## ordered In₀.₅Al₀.₅P (P3m1), -1.5% uniaxial strain along [0001]
GFN1-xTB (tight binding) results
volume: 23.6 Å³ per atom

## S1 Se6 Ta2 Te1 W2 (Cm)
HSE06+D3(BJ) results
density of states within about 0.4 eV of the Fermi level: 0.278 states/eV per atom